| Formula | Space group | Theory | Result |
|---|---|---|---|
| EuSbBS4 | Pnma, #62 | r²SCAN | Eu-site μ_spin magnitude (incl. SOC) 6.82 Bohr magnetons; total spin magnetization with SOC 6.98 μB per formula unit |
| Ca3Ag4Au4 | Immm | r²SCAN | imaginary dielectric function ε2 (interband only) at 3 eV 4.3; imaginary dielectric function ε2 (interband only) at 5 eV 4.8 |
| Ca3Pt8Ga | R3m, #160 | r²SCAN | Bader partial charge averaged over Ca sites 1.43 e; Bader partial charge averaged over Pt sites -0.60 e; Bader partial charge averaged over Ga sites 0.49 e |
| WTeSe3Br | P-1, #2 | r²SCAN+rVV10 | calculated minimum vertical gap between the valence and conduction bands 1.54 eV; calculated SOC-corrected band gap 1.38 eV |